First-principles data

Formula & Symmetry & System & Method & Remark & Result \\
\hline
Cu2HgTiSe4 & I-42m & - & DFT (PBEsol) & - & formation energy -0.44 eV/atom \\
In3Ga2P3As2 & Imm2 & -1% biaxial strain in the (001) plane & HSE06 hybrid DFT & - & lattice constant a 4.058 Å; lattice constant b 4.058 Å; lattice constant c 29.49 Å; density 4.970 g/cm³; mean distance to the nearest neighbour 2.476 Å; shortest distance from In to its first shell of neighbours 2.534 Å \\
In2Ga3AsSb4 & R3m & - & DFT (PBEsol) & - & shear modulus (Hill average) 25.87 GPa; Young's modulus (Hill average) 66.14 GPa; elastic constant C11 87.14 GPa; elastic constant C12 32.76 GPa; elastic constant C13 27.87 GPa; elastic constant C33 95.89 GPa \\
Al2CO & P-4m2 & - & MACE-MPA-0 (machine-learned potential) & - & volume 11.3 Å³/atom \\
WMoIrPt & Pmmm & - & r2SCAN+rVV10 & - & formation energy -0.29 eV/atom \\
NbVW2 & P4/mmm & - & HSE12 & - & calculated band gap 0.00 eV \\
Hg4S2SeTe & R3m & - & PET-MAD-S 1.6 (machine-learned potential) & - & shear modulus (Hill average) 13.14 GPa; Young's modulus (Hill average) 35.98 GPa; elastic constant C11 68.62 GPa; elastic constant C12 36.19 GPa; elastic constant C13 31.76 GPa; elastic constant C33 76.67 GPa \\
L12 TaCo3 & Pm-3m & +2.4% biaxial strain in the (111) plane & HSE06 hybrid DFT & without LO-TO splitting & highest zone-center phonon frequency 302 cm-1 \\
HfAuGa & F-43m & - & r2SCAN-L & - & mean electron effective mass 0.42 m_e \\
Gd3ScO & Pm-3m & +1.2% biaxial strain in the (001) plane & r2SCAN meta-GGA & not the ground state & volume 24.8 Å³/atom \\
PdSn2 & Fm-3m & -3% uniaxial strain along [001] & r2SCAN meta-GGA & doubtful & energy relative to the unstrained cell 3.430 meV/atom \\
Pd9AlIn2 & Immm & +1.6% biaxial strain in the (001) plane & HSEsol & - & calculated band gap 0.00 eV \\